{"formula": "ordered ZnTe0.25S0.25Se0.5", "sg": "I-4, No. 82", "case": "1/1 superlattice", "xc": "DFT-PBEsol", "conduction-band effective mass [m_e]": 0.11}
{"formula": "ordered Mg0.75Zn0.25Se0.25S0.25Te0.5", "sg": "Pmm2, No. 25", "case": "1/1 superlattice", "xc": "DFT-PBEsol", "conduction-band effective mass [m_e]": 0.19}
{"formula": "PtGeSe", "sg": "P213", "xc": "DFT-r2SCAN", "remark": "doubtful: two programs disagree under PBEsol", "conduction-band effective mass [m_e]": 0.26}
{"formula": "SrCaMgH6", "sg": "P-3m1, No. 164", "case": "2/2 superlattice", "xc": "DFT (LDA)", "remark": "doubtful", "conduction-band effective mass [m_e]": 0.41}
{"formula": "BaCaO4", "sg": "Cmme", "case": "2 + 2 superlattice", "xc": "DFT-HSE06", "conduction-band effective mass [m_e]": 0.67}
{"formula": "ZnHfO3", "sg": "R3c, No. 161", "xc": "DFT-r2SCAN", "conduction-band effective mass [m_e]": 0.41}
{"formula": "Ga2AsP", "sg": "Pca21", "case": "2 + 2 superlattice", "xc": "DFT-r2SCAN", "conduction-band effective mass [m_e]": 0.17}
{"formula": "Gd2VAsO8", "sg": "Pmma, No. 51", "case": "2/2 superlattice", "xc": "DFT-r2SCAN", "remark": "doubtful", "conduction-band effective mass [m_e]": 2.84}
{"formula": "BaGaBi", "sg": "P3m1, No. 156", "xc": "DFT-PBEsol", "remark": "doubtful: the gap is so narrow that the bands may be inverted", "conduction-band effective mass [m_e]": 0.32}
{"formula": "ordered Cs0.5Rb0.5HTe", "sg": "Pm, No. 6", "case": "1/1 superlattice", "xc": "r2SCAN+D3(BJ)-ATM", "remark": "doubtful", "conduction-band effective mass [m_e]": 0.69}
{"formula": "Sc2Te3 (scandium sesquitelluride)", "sg": "I4_1md, No. 109", "xc": "DFT-HSE06", "conduction-band effective mass [m_e]": 2.75}
{"formula": "Rb2Pt3Se2S2", "sg": "Fmm2, No. 42", "case": "1/1 superlattice", "xc": "MS2", "conduction-band effective mass [m_e]": 0.79}
{"formula": "delafossite silver aluminum oxide", "sg": "R-3m, No. 166", "xc": "r2SCAN+D3(BJ)", "conduction-band effective mass [m_e]": 0.52}
{"formula": "RbCuC2", "sg": "P4_2/mmc, No. 131", "xc": "MS-PBEl", "conduction-band effective mass [m_e]": 0.48}
{"formula": "SnO (stannous oxide)", "sg": "Pmn2_1, No. 31", "xc": "DFT-HSE06", "conduction-band effective mass [m_e]": 0.33}
{"formula": "ZnCd5SeSTe4", "sg": "P3m1, No. 156", "case": "1/1 superlattice", "xc": "DFT-PBEsol", "remark": "doubtful: the gap is so narrow that the bands may be inverted", "conduction-band effective mass [m_e]": 0.05}